crystal & symmetry & functional & ΔE$_f$ [eV per atom] \\
\hline
hafnium tin platinum selenide (HfSn$_2$PtSe$_8$) & Cm & PET-OMAD-S+D3(BJ) (machine-learned potential) & -0.57 \\